formula; space group; method; remark; energy of mixing ΔE_mix (reference states: PtI2Br and PtBrCl2, both in space group C2/c) [meV atom⁻¹]
PtIBrCl; C2; B1WC; doubtful: it includes the strain energy of another functional's geometry; 0.199